First-principles data

Formula & Symmetry & Theory & Result & measured \\
\hline
tetragonal As2Cs2MgSr & P-4m2 & r²SCAN+rVV10 & electron DOS effective mass 0.22 m₀; effective density of states at the conduction band edge at 300 K 2.5e+18 per cm³; energy of the next conduction band above the lowest one 0.66 eV; m_h* 2.6 m₀; hole density-of-states effective mass 2.4 m₀; hole effective density of states (Nv) at 300 K 9.6e+19 per cm³ & - \\
tetragonal ScYZn & I4mm & r²SCAN & net magnetization 0.00 μ_B/atom & - \\
monoclinic Cu2Te3Zr & C2/m & r²SCAN+rVV10 & number of 5p electrons per tellurium atom in filled states 4.5; centre of gravity of the occupied Te 5p states with respect to the Fermi energy -3.36 eV & - \\
orthorhombic MoRu6Sc5 & Immm & r²SCAN & absorption cross section per particle volume (C_abs/V) for a small sphere immersed in water, 400 to 700 nm 11 μm²/μm³; absorption cross section per particle volume (C_abs/V) for a small sphere immersed in water, 700 to 1350 nm 5.5 μm²/μm³ & - \\
GaCr(BO3)2 & R-3 & HSE06 & maximum magnitude of the atomic-sphere moment μ(Cr) 2.50 μ_B & - \\
trigonal BaIn2MgZn2 & P-3m1 & r²SCAN & absorption cross section per particle volume (C_abs/V) for a small sphere immersed in water, 400 to 700 nm 12 μm²/μm³; absorption cross section per particle volume (C_abs/V) for a small sphere immersed in water, 700 to 1350 nm 4.7 μm²/μm³ & - \\
tetragonal BaCa2Zn & P4/mmm & r²SCAN & hyperbolic window width 0.00 eV; ⟨ε_2^inter⟩ (800–2500 nm) 26 & - \\
tetragonal At6Cs2Ta & I4/mmm & r²SCAN+rVV10 & average Cs Bader charge 0.82 e; average Ta Bader charge 1.54 e; average At Bader charge -0.53 e & - \\
orthorhombic CoLa4O8 & Cmmm & r²SCAN+U & EFG V_zz (Co) -4.65 ×10²¹ V/m²; electric field gradient asymmetry η at the cobalt nucleus 0.14; magnitude of the Co quadrupole coupling constant 47.3 MHz; Co NQR frequency ν_NQR (highest line) 10.1 MHz & - \\
NiIn2TiO6 & R3 & r²SCAN+U & magnitude of the Ti quadrupole coupling constant 8.85 MHz; Ti NQR frequency ν_NQR (highest line) 1.90 MHz & - \\
piemontite (Al2Ca2HMnO13Si3) & - & r²SCAN+U & number of 3d electrons per manganese atom in filled states 4.9; band center ε_3d − E_VBM of occupied Mn states -3.28 eV; number of 3p electrons per aluminum atom in filled states 0.7; band center ε_3p − E_VBM of occupied Al states -4.90 eV; number of 1s electrons per hydrogen atom in filled states 0.3; band center ε_1s − E_VBM of occupied H states -6.74 eV & - \\
L12 Co3Ta & Pm-3m & r²SCAN & site-projected magnetic moment of Ta -0.29 μ_B; site-projected magnetic moment of Co 0.84 μ_B & - \\
Ag4AuF5 & Immm & r²SCAN & unscreened plasma frequency 0.29 eV; Fermi velocity v_F (rms) 1.01 ×10⁵ m/s; electrical resistivity times electron MFP 634 ×10⁻¹⁶ Ω m²; minimum plasma energy ħω_p 0.29 eV; largest intraband plasma frequency 0.30 eV; ρ_0λ along the best axis 607 ×10⁻¹⁶ Ω m² & - \\
tetragonal ordered ZnTe0.5Se0.5 & I-42d & HSE06 & computed minimum direct band gap 2.29 eV; computed fundamental gap including spin–orbit effects 2.08 eV; computed minimum direct band gap with spin-orbit coupling 2.08 eV & ZnTe0.5Se0.5 (alloy, F-43m): band gap 2.12 eV, band gap 2.3 eV \\
monoclinic Ag2O4Ru & C2/m & r²SCAN & V/N 12.6 Å^3/atom & - \\
monoclinic O8P2SnSr & C2/c & r²SCAN & hole effective mass at 25 degrees from the direction perpendicular to the ab plane 1.5 m₀; hole effective mass along [010] 2.3 m₀; m_h at 25° to [100] 6.8 m₀ & - \\